DFT results

r²SCAN gives Li2PdSb [F-43m] a density of 6.29 g/cc, a formation energy with respect to competing phases of -18 meV per atom, an atomisation energy per atom of 3.14 eV per atom and a DOS at the Fermi level of 0.31 per eV per atom.
r2SCAN+D4 predicts that SiI2 [No. 166] has a density of 4.47 g/cc and a formation energy with respect to competing phases of 332 meV per atom.
r²SCAN gives MgPd4Al2Si [No. 123] a density of 7.73 g/cc, a formation energy with respect to competing phases of 61 meV per atom, an atomisation energy per atom of 4.49 eV per atom and a DOS at the Fermi level of 0.31 per eV per atom.
r²SCAN predicts that CaPd2Bi2 [No. 129] has a density of 8.96 g/cc, a formation energy with respect to competing phases of 76 meV per atom, an atomisation energy per atom of 3.51 eV per atom and a DOS at the Fermi level of 0.412 per eV per atom.
r²SCAN gives wurtzite BP [No. 186] a density of 2.97 g/cc, a formation energy with respect to competing phases of 14 meV per atom and an atomisation energy per atom of 5.26 eV per atom. Experimentally, BP (F-43m) has a cohesive energy of 5.04 eV per atom (heats of formation). Experimentally, BP (cubic, F-43m) has a density of 2.97 g/cm³ (theoretical density).
r²SCAN predicts that SrCa3Pt [No. 221] has a density of 3.58 g/cc, a formation energy with respect to competing phases of 38 meV per atom, an atomisation energy per atom of 3.22 eV per atom and a DOS at the Fermi level of 0.64 per eV per atom.
r2SCAN+rVV10 predicts that EuCl5 [Cmmm] has a density of 3.31 g/cc, a formation energy with respect to competing phases of 114 meV per atom, an atomisation energy per atom of 3.05 eV per atom and a DOS at the Fermi level of 1.05 per eV per atom.
r2SCAN+rVV10 gives Pb2GeS4 [No. 4] a density of 5.80 g/cc, a formation energy with respect to competing phases of 7 meV per atom and an atomisation energy per atom of 3.80 eV per atom.